n = 2 Ruddlesden–Popper Sr3Ti2O7, uniaxial strain ∥ [110]: -1.6% | optB88-vdW | mean electron effective mass 0.62 m_e